DFT results

Q: What does PET-OMat-S (machine-learned potential) give for a neutral Si vacancy (site 4 of 7) in Ge3Si7C2 [Cm] (36-atom cell, from the pure elements)?
A: The formation energy is 2.6 eV.

Task: estimate the r2SCAN result for a neutral Hf vacancy in Hf4NiSi [P4/mcc] (24-atom cell, from the pure elements).
Answer: formation energy 3.4 eV

Task: estimate the optPBE-vdW result for a neutral Na vacancy (site 4 of 4) in Na4FeO3 [Cc] (32-atom cell, from the pure elements) (remark: doubtful: it includes the strain energy of another functional's geometry).
Answer: formation energy 1.4 eV

Q: What does SCAN+rVV10 give for a neutral Si-on-B antisite defect in T2-B2SiTa5 (32-atom cell, from the pure elements) (remark: doubtful: it includes the strain energy of another functional's geometry)?
A: The formation energy is 0.3 eV.

Task: estimate the PBEsol result for a neutral Y interstitial in Mg2Y3 [P4/mmm] (40-atom cell, Y-rich).
Answer: formation energy 2.6 eV

Q: What does BEEF-vdW give for a neutral missing Ni atom in CuNiSb2Sr2 [P-6m2] (24-atom cell, from the pure elements)?
A: The formation energy is 0.1 eV.

Task: estimate the rev-vdW-DF2 result for a neutral Pd vacancy (site 1 of 2) in Pd6CuGa [P4/mmm] (32-atom cell, from the pure elements) (remark: doubtful: it includes the strain energy of another functional's geometry).
Answer: formation energy 1.1 eV

Q: What does PBEsol give for a neutral B interstitial in AlAs6B3Ga2 [Cm] (48-atom cell, from the pure elements) (remark: doubtful: it relaxed to a cell whose proportions differ from the given one's by over 8%)?
A: The formation energy is 2.8 eV.

Q: What does vdW-DF2 give for a neutral Mo-on-Ta antisite defect (site 1 of 2) in Mo5Ta3 [Cmmm] (32-atom cell, Mo-rich) (remark: doubtful: it includes the strain energy of another functional's geometry)?
A: The formation energy is -0.1 eV.

Q: What does PET-OMat-S (machine-learned potential) give for a neutral missing Pd atom in In4Pd2Rh [I4/mmm] (28-atom cell, from the pure elements)?
A: The formation energy is 0.8 eV.

Q: What does PBEsol give for a neutral missing Cu atom (14-fold site) in Cu4Mg5Rh [P4/mmm] (40-atom cell, from the pure elements)?
A: The formation energy is 0.5 eV.

Task: estimate the SevenNet-l3i5 (machine-learned potential) result for a neutral P vacancy (site 4 of 4) in InGaP2 [P-4m2] (32-atom cell, from the pure elements) (remark: doubtful: the cell, or its vacuum, may be too small for this result).
Answer: formation energy 2.6 eV

Q: What does LDA give for a neutral missing Rh atom (site 1 of 3) in Rh5Sn [Cmmm] (36-atom cell, Rh-rich) (remark: doubtful: it includes the strain energy of another functional's geometry)?
A: The formation energy is 1.2 eV.

Task: estimate the LDA result for a neutral missing Ca atom in Ca2La3Sn3 [P6_3/mcm] (32-atom cell, from the pure elements) (remark: doubtful: it includes the strain energy of another functional's geometry).
Answer: formation energy 1.8 eV

Q: What does HSE06 give for a neutral Sn-on-Ge antisite defect (site 1 of 3) in GeSn [P-6m2] (36-atom cell, Ge-rich) (remark: doubtful: it includes the strain energy of another functional's geometry)?
A: The formation energy is 0.0 eV.

Q: What does vdW-DF2 give for a neutral missing N atom (site 1 of 3) in N5Nb4V [P-6m2] (40-atom cell, from the pure elements) (remark: doubtful: it includes the strain energy of another functional's geometry)?
A: The formation energy is 3.9 eV.

Task: estimate the HSE06 result for a neutral Ni-on-Nb antisite in NbNi2 [I4/mmm] (27-atom cell, Ni-rich) (remark: doubtful: it includes the strain energy of another functional's geometry).
Answer: formation energy 1.2 eV

Q: What does PBEsol give for a neutral Ag-on-Ni antisite defect in AgNi4Zr [F-43m] (24-atom cell, from the pure elements)?
A: The formation energy is 1.2 eV.

Q: What does HSE06 give for a neutral missing Te atom (site 2 of 2) in Ge3SSeTe [P1] (36-atom cell, from the pure elements)?
A: The formation energy is 1.3 eV.

Task: estimate the r2SCAN result for a neutral interstitial H atom in Rh2Ti2Y [I4/mmm] (25-atom cell, from the pure elements).
Answer: formation energy -0.2 eV

Task: estimate the SevenNet-0 (machine-learned potential) result for a neutral P-on-As antisite defect (next to 1 Ga and 3 In) in AsGa2In2P3 [Pm] (32-atom cell, from the pure elements).
Answer: formation energy -0.1 eV

Task: estimate the r2SCAN result for a neutral missing N atom (next to 1 In and 5 Sc) in In2N6Sc3Y [Amm2] (24-atom cell, from the pure elements).
Answer: formation energy 3.8 eV

Task: estimate the HSE06 result for a neutral missing Ge atom in GeSiSn2 [Ama2] (32-atom cell, from the pure elements) (remark: doubtful: it includes the strain energy of another functional's geometry).
Answer: formation energy 0.6 eV

Task: estimate the r2SCAN result for a neutral H interstitial in CaScPt2Al [I-4m2] (25-atom cell, from the pure elements).
Answer: formation energy 0.0 eV